Simulation summary

MACE-MPA-0 (machine-learned potential) gives Cu2MnGaSe4 (I-42m) a formation energy of -0.42 eV atom⁻¹.

PBEsol predicts that Mn5HgS4Se2 (P3m1) has a formation energy of -0.28 eV atom⁻¹.

SCAN gives Pb5S2I6 (C2/m) (remark: doubtful: it includes the strain energy of another functional's geometry) a formation energy of -0.79 eV atom⁻¹.

r2SCAN gives GdMnRuGe2 (I-4m2) ((001) in-plane biaxial strain of +3%) a D(E) averaged from about 0.2 eV below to about 0.2 eV above E_F of 0.297 states/eV per atom, a spin polarization near E_F of -34.48 % and a largest atomic spin magnetic moment of 6.883 Bohr magnetons.